DFT results

Within r2SCAN, an In atom (with a share of the trapped electrons; neighbours O at 2.10, 2.14 and 2.21 Å; nearest metal Zn at 2.63 Å; 4.96 Å from the defect) at interstitial H (charge -1; as a hydroxyl; nearest metals Zn at 2.4 Å, In at 2.7 Å, Ga at 3.0 Å, Zn at 3.4 Å and Zn at 4.0 Å) in low-density a-InGaZnO4 (ρ = 4.75 g/cm³) (remark: a learned potential made the glass; metals trap two of the electrons, and in HSE06 such forms are almost never as stable as charge +1; includes a lasting rearrangement of the glass) is found to have a gain of s electrons in the atom's sphere (relative to the same atom without the defect) of 0.16.